DFT results

PBEsol run on Pb2CoTeO6 in C2/m, neutral oxygen vacancy (site 1 of 2), 30-atom cell, from the pure elements finished: E_form = 2.2 eV